Calculated properties

Crystal, Space group, Case, Method, Remark, Result
alpha-quartz SiO2, "P3221, no. 154", "C_O-F_O complex, total magnetic moment 0 μB for q = +3 and 1 μB for q = +2", DD-r2SCAN, one charge is never the lowest (negative U); the pair isn't bound at some charges; an unsure charge correction; such values missed their lab check, "E(q = +3, Req of q = +2) − E(q = +3, Req of q = +3) 1.72 eV; mean number of phonons emitted (Huang–Rhys factor) on relaxing in charge state +3 from the charge +2 geometry 28; effective phonon energy ħΩ in charge state +3, along the +3/+2 configuration coordinate 55 meV; E(q = +2, Req of q = +3) − E(q = +2, Req of q = +2) 1.71 eV; mean number of phonons emitted (Huang–Rhys factor) on relaxing in charge state +2 from the charge +3 geometry 28; effective phonon energy ħΩ in charge state +2, along the +3/+2 configuration coordinate 55 meV"
sapphire (Al2O3), -, "As_O, total magnetic moment 0 μB for q = +5 and 1 μB for q = +4", HISS, it has rearranged away from the named sites; an unsure charge correction; such values missed their lab check, "E(q = +5, Req of q = +4) − E(q = +5, Req of q = +5) 1.32 eV; mean number of phonons emitted (Huang–Rhys factor) on relaxing in charge state +5 from the charge +4 geometry 20; effective phonon energy ħΩ in charge state +5, along the +5/+4 configuration coordinate 56 meV; E(q = +4, Req of q = +5) − E(q = +4, Req of q = +4) 1.35 eV; mean number of phonons emitted (Huang–Rhys factor) on relaxing in charge state +4 from the charge +5 geometry 20; effective phonon energy ħΩ in charge state +4, along the +5/+4 configuration coordinate 58 meV"
Si, -, "Ga_Si-Fe_i complex, total magnetic moment 4 μB for q = +1 and 3 μB for q = 0", DD-r2SCAN, such values missed their lab check, "E(q = +1, Req of q = 0) − E(q = +1, Req of q = +1) 0.07 eV; mean number of phonons emitted (Huang–Rhys factor) on relaxing in charge state +1 from the charge 0 geometry 4.1; effective phonon energy ħΩ in charge state +1, along the +1/0 configuration coordinate 18 meV; E(q = 0, Req of q = +1) − E(q = 0, Req of q = 0) 0.08 eV; mean number of phonons emitted (Huang–Rhys factor) on relaxing in charge state 0 from the charge +1 geometry 4.4; effective phonon energy ħΩ in charge state 0, along the +1/0 configuration coordinate 19 meV"